[r2SCAN] β-LiRhO2: lattice vibrational free energy at 50 K = 66 meV/atom, lattice vibrational free energy at 100 K = 65 meV/atom, lattice vibrational free energy at 200 K = 57 meV/atom, lattice vibrational free energy at 298 K = 43 meV/atom, lattice vibrational free energy at 600 K = -38 meV/atom, lattice vibrational free energy at 1000 K = -200 meV/atom
[r2SCAN] ScAsO3 (No. 15): lattice vibrational free energy at 50 K = 66 meV/atom, lattice vibrational free energy at 100 K = 65 meV/atom, lattice vibrational free energy at 200 K = 56 meV/atom, lattice vibrational free energy at 298 K = 40 meV/atom, lattice vibrational free energy at 600 K = -46 meV/atom, lattice vibrational free energy at 1000 K = -214 meV/atom
[r2SCAN+U] AgMgNiF6 (C2/c): lattice vibrational free energy at 50 K = 51 meV/atom, lattice vibrational free energy at 100 K = 49 meV/atom, lattice vibrational free energy at 200 K = 38 meV/atom, lattice vibrational free energy at 298 K = 18 meV/atom, lattice vibrational free energy at 600 K = -83 meV/atom, lattice vibrational free energy at 1000 K = -275 meV/atom
[r2SCAN] SrZnPdF6 (No. 149): lattice vibrational free energy at 50 K = 42 meV/atom, lattice vibrational free energy at 100 K = 39 meV/atom, lattice vibrational free energy at 200 K = 24 meV/atom, lattice vibrational free energy at 298 K = -1 meV/atom, lattice vibrational free energy at 600 K = -117 meV/atom, lattice vibrational free energy at 1000 K = -330 meV/atom
[r2SCAN+rVV10] La3ZnO (Imma): lattice vibrational free energy at 50 K = 25 meV/atom, lattice vibrational free energy at 100 K = 18 meV/atom, lattice vibrational free energy at 200 K = -9 meV/atom, lattice vibrational free energy at 298 K = -47 meV/atom, lattice vibrational free energy at 600 K = -206 meV/atom, lattice vibrational free energy at 1000 K = -476 meV/atom
[r2SCAN+rVV10] Al2Se3 (dialuminum triselenide) (No. 44): lattice vibrational free energy at 50 K = 39 meV/atom, lattice vibrational free energy at 100 K = 35 meV/atom, lattice vibrational free energy at 200 K = 17 meV/atom, lattice vibrational free energy at 298 K = -11 meV/atom, lattice vibrational free energy at 600 K = -137 meV/atom, lattice vibrational free energy at 1000 K = -363 meV/atom
[r2SCAN] Nd2Ta2O7Cl2 (No. 12): lattice vibrational free energy at 50 K = 58 meV/atom, lattice vibrational free energy at 100 K = 57 meV/atom, lattice vibrational free energy at 200 K = 46 meV/atom, lattice vibrational free energy at 298 K = 26 meV/atom, lattice vibrational free energy at 600 K = -70 meV/atom, lattice vibrational free energy at 1000 K = -254 meV/atom
[r2SCAN] Ca6Co(CN2)2N3 (No. 18): lattice vibrational free energy at 50 K = 76 meV/atom, lattice vibrational free energy at 100 K = 75 meV/atom, lattice vibrational free energy at 200 K = 65 meV/atom, lattice vibrational free energy at 298 K = 48 meV/atom, lattice vibrational free energy at 600 K = -41 meV/atom, lattice vibrational free energy at 1000 K = -213 meV/atom
[r2SCAN] Zn2SnSiN4 (No. 31): lattice vibrational free energy at 50 K = 79 meV/atom, lattice vibrational free energy at 100 K = 78 meV/atom, lattice vibrational free energy at 200 K = 71 meV/atom, lattice vibrational free energy at 298 K = 57 meV/atom, lattice vibrational free energy at 600 K = -20 meV/atom, lattice vibrational free energy at 1000 K = -174 meV/atom
[r2SCAN] K3Ca2RuO6 (No. 12): lattice vibrational free energy at 50 K = 54 meV/atom, lattice vibrational free energy at 100 K = 52 meV/atom, lattice vibrational free energy at 200 K = 42 meV/atom, lattice vibrational free energy at 298 K = 23 meV/atom, lattice vibrational free energy at 600 K = -73 meV/atom, lattice vibrational free energy at 1000 K = -258 meV/atom
[r2SCAN] Ca2MgS3 (No. 164): lattice vibrational free energy at 50 K = 39 meV/atom, lattice vibrational free energy at 100 K = 37 meV/atom, lattice vibrational free energy at 200 K = 23 meV/atom, lattice vibrational free energy at 298 K = 0.0 meV/atom, lattice vibrational free energy at 600 K = -114 meV/atom, lattice vibrational free energy at 1000 K = -324 meV/atom
[r2SCAN] YbCl2 (ytterbium dichloride) (No. 61): lattice vibrational free energy at 50 K = 24 meV/atom, lattice vibrational free energy at 100 K = 18 meV/atom, lattice vibrational free energy at 200 K = -6 meV/atom, lattice vibrational free energy at 298 K = -42 meV/atom, lattice vibrational free energy at 600 K = -195 meV/atom, lattice vibrational free energy at 1000 K = -458 meV/atom